Q: What does r²SCAN give for the (0001) face of PbSb2O6-type CaSb2O6 (space group P-31m)?
A: The semilocal ionization energy is 5.89 eV and the semi-local DFT electron affinity (EA) is 2.22 eV.

Q: What does r2SCAN+rVV10 give for the (111) surface of YSc3O6 (space group Ia-3)?
A: The semilocal ionization energy is 6.47 eV and the semi-local DFT electron affinity (EA) is 2.30 eV.

Task: estimate the r2SCAN+rVV10 result for the (10-11) face of trigonal Zn2MgAs2 (space group P-3m1) (against: InP).
Answer: semilocal ionization energy 4.16 eV and semi-local DFT electron affinity (EA) 3.67 eV

Task: estimate the r2SCAN+rVV10 result for the (210) surface of BiAsSe3 (space group Pnma) (against: water).
Answer: semilocal ionization energy 5.11 eV and semi-local DFT electron affinity (EA) 4.51 eV